At the LDA level, Cs2Cd2PBi (P4mm) (on the lattice of Cs2Cd2AsBi) shows a theoretical band gap of 0.00 eV.
According to HSE06, AlB2-type ZrB₂ (under uniaxial strain of -1% in the [11̄00] direction) has a theoretical band gap of 0.00 eV.
According to SOGGA, NbPt₂ (Immm) has a theoretical band gap of 0.00 eV.
According to r²SCAN, LaLuO₃ (P3m1) (under biaxial strain of +1.6% in the (112̄0) plane, other dimensions fixed) has a theoretical band gap of 4.49 eV. Measurements on unstrained LaLuO3 (perovskite, Pnma) find an optical gap of 5.6 eV.